## wurtzite ZnSe [P63mc], +3% biaxial strain in the (0001) plane, other dimensions held
GGA-PBEsol results
lowest optical phonon at the zone centre (negative if imaginary): 50.36 cm⁻¹